Computed values

Pt3AgCu2Al2 (space group Pmmm), Cd substituting for Cu, 1 in 8 by hybrid DFT (HSE06) → near-Fermi-level density of states (DOS, window half-width ≈ 0.4 eV) 0.207 states/eV per atom
HfZr3S6 (space group C2/m), (010) surface, 10.7 Å film by DFT (r2SCAN) → mean NN distance 2.514 Å, extent of the slab's atomic coordinates along the surface normal 9.095 Å, shortest interatomic distance d_min 2.452 Å
Ruddlesden-Popper Ba2SnO4 (space group I4/mmm, no. 139), Ru_Sn center, 1 in 5 by DFT (PBEsol) → total spin moment ms of the cell 2 Bohr magnetons, largest single-site spin moment (m_max) 1.139 Bohr magnetons
Fr2SnI4 (space group I4/mmm, no. 139), (100) slab, 12.3 Å film by HSE12s → calculated electronic band gap 1.78 eV
Ba4CoNi3Ga8 (space group Cm, no. 8) by PET-OMat-S (machine-learned potential) → atomic volume 22.5 Å3/atom
Mg2AgGaS4 (space group I-42m, no. 121), (100) slab, 14.2 Å film by TASK → calculated electronic band gap 2.81 eV
Li2CdSiS4 (space group I-4), V substituting for Si, 1 in 4 by MVS → total spin moment ms of the cell 1.001 Bohr magnetons, largest single-site spin moment (m_max) 0.937 Bohr magnetons
Cs2Se, (010) film, about 10 Å thick, with Rb for the outermost Cs by DFT (PBEsol) → E_vac − E_CBM 1.27 eV